- ordered Hf0.8Zr0.2N (C2/m, #12), hydrogen substituting for nitrogen (site 3 of 3), on 1 of 15 sublattice sites: DFT (PBEsol) average DOS within approximately ±0.4 eV of the Fermi level 0.303 states/eV per atom
- TaW2S6, 2D form: DFT (PBEsol) average DOS within approximately ±0.4 eV of the Fermi level 0.348 states/eV per atom
- Al13Os4 (P-1): DFT (PBE) average DOS within approximately ±0.4 eV of the Fermi level 0.255 states/eV per atom
- RuCuAl4 (R-3m, #166), neutral vacancy on the copper sublattice, simulation box of 24 atoms: LAK average DOS within approximately ±0.4 eV of the Fermi level 0.357 states/eV per atom
- H-phase Ti2AlN, neutral vacancy on the titanium sublattice, simulation box of 32 atoms: DFT (PBEsol) average DOS within approximately ±0.4 eV of the Fermi level 0.441 states/eV per atom
- MoSiC2 (P63mc, #186): DFT-LDA average DOS within approximately ±0.4 eV of the Fermi level 0.440 states/eV per atom
- MnNiGa (P63/mmc, #194), copper substituting for manganese, on 1 of 12 sublattice sites: DFT (PBEsol) average DOS within approximately ±0.4 eV of the Fermi level 0.644 states/eV per atom, spin polarisation of the electronic states near the Fermi level -25.43 %, cell spin magnetic moment 34.6 Bohr magnetons, highest spin magnetic moment among all atomic sites 3.072 Bohr magnetons
- ordered W0.5Mo0.5N (Pmm2, #25), antimony substituting for tungsten, 25% Sb-doped: DFT (PBEsol) average DOS within approximately ±0.4 eV of the Fermi level 0.443 states/eV per atom
- LaPt2Si2 (P4/nmm, #129), palladium substituting for platinum (4-fold site), 25% Pd-doped: DFT (PBE) average DOS within approximately ±0.4 eV of the Fermi level 0.484 states/eV per atom
- TaNbVN3 (P3, #143), neutral vacancy on the niobium sublattice, simulation box of 36 atoms: DFT (PBEsol) average DOS within approximately ±0.4 eV of the Fermi level 0.266 states/eV per atom
- SnGe6C (P3m1, #156): GFN1-xTB (tight binding) average DOS within approximately ±0.4 eV of the Fermi level 0.187 states/eV per atom
- Ti4NbN5 (C2/m): DFT (PBE) average DOS within approximately ±0.4 eV of the Fermi level 0.445 states/eV per atom